Simulation summary

We ran r²SCAN on an O atom (bonded to 1 In and 3 Zn; 2.91 Å from the defect) at an O vacancy holding one H (charge +1; as H on metal; the missing O was bonded to 3 In and 1 Zn; nearest metals Zn at 1.9 Å, In at 2.2 Å, In at 2.6 Å, In at 2.7 Å and Zn at 2.7 Å) in amorphous oxide of In and Zn in the atomic ratio 1:1 (remark: not checked against measurements; a learned potential made the glass; without the cell's charged background, about 0.2 eV higher per unit of positive charge; with the core hole its sign may differ) and found that its initial-state oxygen 1s core-electron binding energy minus its mean value in the film without defects is 0.38 eV and its initial-state O 1s core-level binding energy shift relative to the same atom in the defect-free structure is 0.14 eV.
We ran HISS on O at an interstitial site in amorphous Ga-Zn oxide (Ga:Zn = 2:1 at. ratio) (at a site where it rests at charge 0 as a peroxide ion, with O bonded to Ga at 1.90 Å, Zn at 2.15 Å, Zn at 2.31 Å, and O bonded to Zn at 2.01 Å, Zn at 2.04 Å) (remark: a learned potential made the glass; not checked against measurements, and a related check on crystals missed; one site in one model) and found that its (2-/0) charge transition level below the CBM is 1.95 eV and its (2-/0) charge transition level above the VBM is 2.05 eV.
We ran r2SCAN+rVV10 on the reaction Mo(cht)(CO)3 → Mo(cht)(CO)2* + CO (Mo(cht)(CO)3 = tricarbonyl(cycloheptatriene)molybdenum) on amorphous TiO2 with 4.1 OH per nm² (1.46 nm² cell) (remark: not checked against measurements; one patch of a glass that a learned potential made) and found that its reaction energy before product desorption, relative to the separated reactants is 0.06 eV, its overall energy change of reaction from isolated reactants to isolated products is 0.29 eV and its energy required to desorb the gaseous product is 0.23 eV.
When EtSH adsorbed on Si0.5Ge0.5(100)-(2×1), with one H on each dimer atom (coverage 0.82 per nm², intact) is calculated with r2SCAN+rVV10 (remark: not checked against measurements; one random arrangement of the alloy), the energy of adsorption, negative when adsorption is favorable is -0.28 eV.
When AlH3(N(CH3)3) adsorbed on Al/Ni-terminated NiAl(110) precovered with 6.4 Cl per nm² (0.94 nm² cell) is calculated with rev-vdW-DF2 (remark: the layer rearranges into a higher form than its reference, and a lower one may exist; the search may have missed a lower arrangement of the layer), the shortest Al-Ni distance (adsorbate Al, surface Ni) is 2.46 Å, the d_min(Al_ads-Al_surf) is 2.71 Å, the shortest H-Ni distance (adsorbate H, surface Ni) is 1.57 Å, the shortest H-Al distance (adsorbate H, surface Al) is 1.68 Å, the Al-N bond length of the adsorbed species is 2.07 Å and the largest C-N bond length inside the adsorbate is 1.50 Å.
When Sb ad-cluster of 5 atoms on Mo(110) (unreacted with the surface) is calculated with RPBE (remark: the same calculation in r2SCAN+rVV10 missed its lab check; a much lower form may have been missed; a larger cell may hold a lower, longer shape), the energy of the heaped or upright form less the flat-lying form is 4.67 eV.
We ran rev-vdW-DF2 on the bond scission of adsorbed CH2OH that gives CH2* and OH* on Si-terminated C54-type TiSi2(111) (remark: this method missed its lab check) and found that its activation energy from the adsorbed reactant is 0.72 eV.
When an N dangling bond (backed by three Al) near the interface of Al2O3 on Al0.25Ga0.75N(0001) (1.3 Å into the Al0.25Ga0.75N from interface 2, the N face, (000-1), of Al0.25Ga0.75N against Al2O3) is calculated with HISS (remark: one site in one model; the same calculation in HSE06 failed its lab check on Si and SiC), the effective correlation energy U_eff at charge state 0 is 0.77 eV.
When an O atom (bonded to 2 In and 1 Ga; 3.19 Å from the defect) at interstitial H (charge -1; as a hydroxyl; nearest metals Zn at 2.3 Å, In at 2.5 Å, Ga at 2.6 Å, In at 2.8 Å and In at 3.4 Å) in amorphous In-Ga-Zn-O (In:Ga:Zn = 3:2:1) is calculated with HSE06 on r2SCAN geometries (remark: such values missed their lab check; a learned potential made the glass; it may ionize in a larger cell; metals trap two of the electrons, and in HSE06 such forms are almost never as stable as charge +1), the oxygen-17 quadrupolar coupling C_Q is 5.87 MHz.
We ran HSE06 on r2SCAN geometries on an O atom (neighbours Zn at 1.86 Å (which has 3 O), In at 2.21 Å (6 O), In at 2.22 Å (5 O), In at 2.29 Å (5 O); 2.74 Å from the defect) at an O vacancy (charge +1; the missing O was bonded to 3 In and 1 Zn; nearest metals In at 2.0 Å, Zn at 2.1 Å, In at 2.3 Å, In at 2.3 Å and In at 3.7 Å) in amorphous In-Ga-Zn-O (In:Ga:Zn = 2:1:1) (remark: not checked against measurements; a learned potential made the glass; it may ionize in a larger cell; this form is never the stable one in HSE06) and found that its ¹⁷O Fermi contact term is -83.0 MHz, its principal ¹⁷O HFCC (smallest in magnitude) is -73.0 MHz, its principal ¹⁷O hyperfine coupling constant of intermediate magnitude is -73.0 MHz and its ¹⁷O hyperfine principal value (largest in magnitude) is -103 MHz.
We ran HSE06 on r2SCAN geometries on an O atom (bonded to 2 In and 2 Zn at 2.06 to 2.20 Å) in amorphous In-Ga-Zn-O (In:Ga:Zn = 4:2:3) (defect-free, quenched sample 3) (remark: such values missed their lab check; a learned potential made the glass) and found that its oxygen-17 quadrupolar coupling C_Q is 2.33 MHz.
We ran HSE06 on r2SCAN geometries on an In atom (bonded to 4 O; to 5 O without the defect; 3.81 Å from the defect) at an O vacancy holding two H (charge 0; as two H on metals; the missing O was bonded to 2 Ga and 1 Zn; nearest metals Zn at 1.8 Å, Ga at 2.0 Å, Ga at 2.2 Å, In at 3.6 Å and Zn at 3.7 Å) in amorphous InGaZnO4 (cooled at 270 K/ps) (remark: such values missed their lab check, which had only other elements; a learned potential made the glass; includes a lasting rearrangement of the glass) and found that its ¹¹⁵In C_Q is -328 MHz.
We ran GGA-PBEsol on the W adatom on Si-terminated W5Si3-type W5Si3(100) (ideal cut, lowest-energy termination) (remark: the same calculation in r2SCAN missed its lab check on pure metals' adatoms) and found that its migration barrier along [001] is 1.57 eV and its Q_∥ (E_f + E_m) for diffusion parallel to [001], stoichiometric crystal at 300 °C is 2.37 eV.
When the 180° domain wall on (10-10) in wurtzite Al0.926Mg0.037Zr0.037N (the zigzag inversion boundary IDB*, one random arrangement of 216 sites) is calculated with LDA on r2SCAN+rVV10 geometries (remark: not checked against measurements), the DW energy is 234 mJ/m² and the mean DW migration barrier, planar wall, per step is 462 mJ/m².
When P_S defect in a free-standing 2H-WS2 monolayer is calculated with HSE06 (remark: a lower bound, as the guest's own compounds aren't counted; not checked against measurements), the formation energy for q = 0, W-rich, with μ_P set by black P is 0.82 eV and the formation energy for q = 0, S-rich, with μ_P set by black P is 2.20 eV.
When individual Hf atom on a free-standing 1H-MoSe2 membrane with a defect cut from its upper face by removing one Mo and three Se atoms bonded to it is calculated with RPBE on r2SCAN+rVV10 geometries (remark: the same calculation in r2SCAN+rVV10 missed its lab check), the adsorption energy at the most stable site, relative to the isolated atom (positive = bound) is 7.40 eV and the energy at the global minimum site vs. adatom on the pristine sheet is -5.93 eV.
We ran transition-state theory on optB88-vdW//r2SCAN+rVV10 on the reaction O-H* + Ru(EtCp)2 → O-Ru(EtCp)* + EtCpH (Ru(EtCp)2 = bis(ethylcyclopentadienyl)ruthenium) at a full inhibitor layer of (dimethylamino)trimethylsilane (bound by SiMe3(NMe2) + H* → SiC3H9* + C2H7N; 2.5 per nm²) on amorphous HfO2 surface bearing 6.7 OH groups per nm² (1.19 nm² cell, gas at 10 Pa) (remark: not checked against measurements; an unconfirmed saddle; one patch of a glass that a learned potential made; with estimated vibrations) and found that its log10 of the net turnover frequency in s⁻¹ at 150 °C, neglecting competing reactions is -25.4, its log10 of the net turnover frequency in s⁻¹ at 250 °C, neglecting competing reactions is -20.9 and its log10 of the net turnover frequency in s⁻¹ at 350 °C, neglecting competing reactions is -17.8.
We ran PBEsol ΔSCF on HSE06 geometries on a Si atom (bonded to 3 Si at 2.34 to 2.39 Å; 2.1 Å from the defect's centre; 6.7 Å into the Si from the interface) at a Si vacancy (charge -1; spin moment 1 μB; 6.7 Å into the Si from the interface) in a stack of SiO2 on Si(110) (remark: atoms' shifts narrowly missed their lab check; one small model of the interface; the frozen core made Si's shifts 12% too large in test molecules) and found that its core-hole screening contribution to the Si 2p shift with respect to the same atom in the absence of the defect is -0.35 eV.
When the formation of the SbClBr⁺/Br⁻ ion pair in electron collisions with free SbClBr2 molecules is calculated with ωB97M-V//ωB97X-D3(BJ) (remark: not checked against measurements), the thermodynamic threshold (T = 0 K) is 7.67 eV.
When polar orthorhombic (Pca21) Hf0.5Zr0.5O2 with Ge on 9.38% of the cation sites (stress-free, one quasi-random Zr15Hf14Ge3O64 cell) is calculated with LDA (remark: not checked against measurements), the mean optical dielectric constant is 5.27.
When the gas-phase reaction W(PF3)3 → W(PF3)2 + PF3 is calculated with a collision-limit estimate on r2SCAN-D4//PBE0-D3(BJ) (remark: not checked against measurements), the log10 k_∞ (s⁻¹), upper bound, 200 °C is -10.3, the log10 k_∞ (s⁻¹), upper bound, 300 °C is -4.7 and the log10 k_∞ (s⁻¹), upper bound, 400 °C is -0.9.
When adsorbed PF on Ru(0001) is calculated with optB88-vdW//rev-vdW-DF2 (remark: the same calculation in rev-vdW-DF2 missed its lab check), the formation energy E_f with respect to gaseous HF, PH3 and H2 is -2.62 eV.
When B1-phase AlN with Ca occupying 4.17% and Si occupying 4.17% of cation sites (stress-free, one quasi-random Al44Ca2Si2N48 cell) is calculated with GGA-PBEsol (remark: not checked against measurements), the a-axis length is 4.078 Å.
When an interstitial phosphorus atom (P_i) in orthorhombic HfZrO4 (Cmmm) is calculated with G0W0 from r2SCAN + r2SCAN relaxation energies (remark: a lower state may be missing; a charge may not be stable; the host's gap may be too narrow; the carriers probably lie mostly on the host's atoms; not converged with the cell's size; not checked against measurements), the (4-/3-) charge transition level above the VBM is 4.90 eV and the (5-/4-) charge transition level above the VBM is 4.99 eV.